Calculated properties

Formula	Symmetry	Functional	Result
Y$_3$HfZr$_2$N$_6$	#12	r²SCAN	N(E$_F$) including spin-orbit coupling 0.23 per eV per atom; atomization energy per atom with SOC 6.82 eV atom⁻¹
BaMgTe$_2$	#62	r2SCAN+rVV10	barium 5p occupation number per atom 6.0; occupied Ba 5p band center relative to the valence band maximum -13.19 eV; tellurium 5s occupation number per atom 1.9; occupied Te 5s band center relative to the valence band maximum -10.28 eV; tellurium 5p occupation number per atom 5.4; occupied Te 5p band center relative to the valence band maximum -1.87 eV
Hf3Pt2Al4	C2/m	r²SCAN	electronic DOS at the Fermi energy 0.48 per eV per atom
La$_2$CuZrO$_6$	#11	r²SCAN	magnetization M 0.00 μB/atom
Ti$_2$Ta$_2$Nb$_3$	#12	r²SCAN	mean atoms-in-molecules (AIM) charge on Ti 0.89 e; mean atoms-in-molecules (AIM) charge on Ta -0.41 e; mean atoms-in-molecules (AIM) charge on Nb -0.32 e
CsRbTl$_2$Br$_8$	#82	r2SCAN+rVV10	∂E$_g$/∂p -21.0 meV/GPa; theoretical dE_g/d ln V 0.27 eV; theoretical change in the smallest direct energy gap per unit volumetric strain 0.27 eV; bulk modulus −V(∂P/∂V) 12.7 GPa
CoH4C6O3	P-1	r2SCAN+rVV10	n-type DOS effective mass 7.8 m₀; CB effective density of states at 300 K 5.5e+20 per cm³; CB1–CB2 separation 0.13 eV; m$_h$* 19 m₀; density of states effective mass of holes 18 m₀; effective valence band density of states (300 K) 1.9e+21 per cm³
Ac$_3$FeGa$_2$O$_9$	#164	r2SCAN+U	electron effective mass 5.40 m₀
TiV$_2$N	#129	r²SCAN	abs(C$_Q$) for N 0.532 MHz; highest N NQR frequency 0.431 MHz
Ag$_2$Zn$_6$Al	#15	r²SCAN	mean atoms-in-molecules (AIM) charge on Ag -0.36 e; mean atoms-in-molecules (AIM) charge on Zn -0.05 e; mean atoms-in-molecules (AIM) charge on Al 1.04 e
LiRhSn$_4$	#140	r²SCAN	bulk resistivity times mean free path along the axis where the product is largest 55.9 ×10⁻¹⁶ Ω m²
C14H14AgN5O2	#13	r2SCAN+rVV10	electron effective mass 5.50 m₀
LiInVCl$_6$	#163	r2SCAN+U	energy above the ground-state hull 12 meV/atom; density ρ 3.13 g/cm³
Tl$_2$ZnBr$_3$Cl	#11	r2SCAN+rVV10	abs(C$_Q$) for Cl 20.1 MHz; highest Cl NQR frequency 10.1 MHz
NaFeGe$_2$O$_6$	#15	r2SCAN+U	modulus of rigidity 51.0 GPa; Young's modulus of elasticity 129 GPa; Poisson's ratio 0.26; density ρ 4.52 g/cm³; bulk modulus −V(∂P/∂V) 84.5 GPa; Ranganathan–Ostoja-Starzewski anisotropy index 0.75
Ra$_3$Gd$_2$MoO$_9$	#164	r²SCAN	in-plane (ab) electron effective mass 1.1 m₀; electron effective mass along c 1.8 m₀
Y$_5$PdSe$_4$	#12	r²SCAN	interband ε$_2$ at 3 eV 3.5; interband ε$_2$ at 5 eV 6.6
CsRb$_3$Hg$_4$Br$_{12}$	#155	r2SCAN+rVV10	average QTAIM atomic volume of Cs 40.6 Å3; average QTAIM atomic volume of Rb 28.7 Å3; average QTAIM atomic volume of Hg 30.1 Å3; average QTAIM atomic volume of Br 44.2 Å3
Sc$_5$In$_2$Te$_2$	#64	r²SCAN	scandium 3d occupation number per atom 1.9; mean energy of the filled scandium 3d states measured from the Fermi level -1.77 eV; indium 5s occupation number per atom 1.2; mean energy of the filled indium 5s states measured from the Fermi level -6.01 eV; indium 5p occupation number per atom 2.8; mean energy of the filled indium 5p states measured from the Fermi level -2.04 eV
C15H16ClNO2S	P-1	HSE06	theoretical energy gap 4.45 eV
Cs$_2$Tl$_2$IrO$_4$	#12	r2SCAN+rVV10	effective mass of holes at 7° to the c-axis 0.95 m₀; hole effective mass at 7° from the normal to the bc plane 3.3 m₀; effective mass of holes in the b direction 4.4 m₀
ThBeSn	#194	r²SCAN	abs(C$_Q$) for Be 0.127 MHz; highest Be NQR frequency 0.063 MHz; electric field gradient V$_{zz}$ at Sn -1.73 ×10²¹ V/m²; asymmetry parameter η of the Sn EFG tensor 0.00
KLiZnSe2	I-4m2	r²SCAN	shortest Li–Se distance 2.51 Å; shortest Zn–Se distance 2.51 Å; shortest K–Se distance 3.52 Å
Pd8Zn2Al	C2/m	r²SCAN	abs(C$_Q$) for Al 3.83 MHz; highest Al NQR frequency 1.07 MHz